Within hybrid DFT (HSE06), La<sub>2</sub>Zn<sub>3</sub>Cd (space group P-6m2) is found to have a calculated bandgap energy of 0.0 eV.

Within DFT (r2SCAN), Mg<sub>2</sub>CdZn<sub>2</sub>O<sub>5</sub> (space group R3m) is found to have a mean atomic volume of 13 A^3/atom.